DFT results

r2SCAN+rVV10 gives SiCl4 adsorbed on a bare In0.5Ga0.5As(110) slab (coverage 0.69 per nm², intact) (remark: the alloy is an ordered stand-in; at best metastable, as a reacted form is lower in r2SCAN+rVV10) a shortest bond from adsorbate Cl to surface In of 3.10 Å and a largest change in Si–Cl bond distance upon adsorption of 0.024 Å.